First-principles data

Crystal & Space group & Case & Functional & Remark & Result \\
\hline
HfSiO4 & I41/amd & P on Si's site next to interstitial H, charge -1, spin 1/2, about C1 symmetry, nucleus: H with 1 P at 1.40 Å, part of the defect, 1.4 Å from the atom with the most spin & HSE06 & this charge is never the stable one & isotropic component of the ¹H hyperfine tensor 94.8 MHz; ¹H dipolar hyperfine coupling T (A∥ = a$_{iso}$ + 2T) 7.01 MHz; atomic spin population (Voronoi partitioning) 0.085 electrons; PAW-sphere s spin population of the atom 0.023 electrons; atomic p spin population ρ$_p$ (PAW sphere) 0.001 electrons \\
h-BN & P63/mmc & C on B's site next to interstitial H, at the measured lattice, charge +1, spin 1/2, about C3v symmetry, nucleus: H with 1 C at 1.20 Å, part of the defect and with the most spin & r2SCAN on HSE06 geometries & this charge is never the stable one & isotropic component of the ¹H hyperfine tensor 450 MHz; ¹H dipolar hyperfine coupling T (A∥ = a$_{iso}$ + 2T) 15.0 MHz; atomic spin population (Voronoi partitioning) 0.161 electrons \\
HfZrO$_4$ & Pc & hydrogen–lanthanum complex ($\mathrm{H_{i}}$–$\mathrm{La_{Hf}}$), polar orthorhombic phase, Hf and Zr in alternate (001) planes, charge +1, spin 1/2, about C1 symmetry, nucleus: H with 1 O at 0.98 Å, 1 Zr at 2.41 Å, 1 Hf at 2.47 Å and 1 La at 2.92 Å, part of the defect, 5.01 Å from the atom with the most spin & PBEsol on HSE06 geometries & a lower, rearranged state exists & isotropic component of the ¹H hyperfine tensor 0.01 MHz; ¹H dipolar hyperfine coupling T (A∥ = a$_{iso}$ + 2T) 0.43 MHz; atomic spin population (Voronoi partitioning) 0.000 electrons \\
monoclinic HfO$_2$ & - & hydrogen–indium complex ($\mathrm{H_{i}}$–$\mathrm{In_{Hf}}$), charge -1, spin 1/2, about C1 symmetry, nucleus: H with 1 O at 0.98 Å and 1 Hf at 2.38 Å, part of the defect, 2.38 Å from the atom with the most spin & HSE06 & this charge is never the stable one & isotropic component of the ¹H hyperfine tensor 7.43 MHz; ¹H dipolar hyperfine coupling T (A∥ = a$_{iso}$ + 2T) 2.01 MHz; atomic spin population (Voronoi partitioning) 0.011 electrons; PAW-sphere s spin population of the atom 0.002 electrons \\
zinc-blende InP & F-43m & O on P's site next to interstitial H, charge +1, spin 1/2, about C3v symmetry, nucleus: H with 1 O at 0.99 Å, part of the defect and with the most spin & DD-PBE0 on HSE06 geometries & this charge is never the stable one & isotropic component of the ¹H hyperfine tensor -9.81 MHz; ¹H dipolar hyperfine coupling T (A∥ = a$_{iso}$ + 2T) 16.6 MHz; atomic spin population (Voronoi partitioning) 0.238 electrons \\
θ-Al$_2$O$_3$ & - & hydrogen–gallium complex ($\mathrm{H_{i}}$–$\mathrm{Ga_{Al}}$), charge 0, spin 1/2, on the Al site with 4 O at a mean 1.77 Å, about C1 symmetry, nucleus: H with 1 O at 1.49 Å, part of the defect and with the most spin & r2SCAN on HSE06 geometries & this charge is never the stable one & isotropic component of the ¹H hyperfine tensor 911 MHz; ¹H dipolar hyperfine coupling T (A∥ = a$_{iso}$ + 2T) 8.45 MHz; atomic spin population (Voronoi partitioning) 0.508 electrons \\
zircon-type ZrSiO$_4$ & - & hydrogen–hydrogen complex ($\mathrm{H_{i}}$–$\mathrm{H_{i}}$), charge +1, spin 1/2, about C1 symmetry, nucleus: H with 1 O at 0.99 Å, part of the defect, 2.6 Å from the atom with the most spin & r2SCAN on HSE06 geometries & this charge is never the stable one & isotropic component of the ¹H hyperfine tensor 15.8 MHz; ¹H dipolar hyperfine coupling T (A∥ = a$_{iso}$ + 2T) 3.65 MHz; atomic spin population (Voronoi partitioning) 0.015 electrons \\
cubic Y$_2$O$_3$ & - & hydrogen–hafnium complex ($\mathrm{H_{i}}$–$\mathrm{Hf_{Y}}$), charge -1, spin 1/2, on the Y site with 6 O at a mean 2.28 Å, about C1 symmetry, nucleus: H with 4 Y at 2.28 to 2.37 Å and 5 O at 2.54 to 2.61 Å, part of the defect, 4.23 Å from the atom with the most spin & r2SCAN on HSE06 geometries & - & isotropic component of the ¹H hyperfine tensor 0.18 MHz; ¹H dipolar hyperfine coupling T (A∥ = a$_{iso}$ + 2T) 0.39 MHz; atomic spin population (Voronoi partitioning) 0.000 electrons \\
zinc-blende GaP & F$\bar{4}$3m & hydrogen–vacancy complex ($\mathrm{H_{i}}$–$\mathrm{V_{Ga}}$), charge 0, spin 1, about C3v symmetry, nucleus: H with 1 P at 1.41 Å, part of the defect, 2.86 Å from the atom with the most spin & DD-PBE0 on HSE06 geometries & - & isotropic component of the ¹H hyperfine tensor 0.07 MHz; ¹H dipolar hyperfine coupling T (A∥ = a$_{iso}$ + 2T) 0.64 MHz; atomic spin population (Voronoi partitioning) 0.037 electrons \\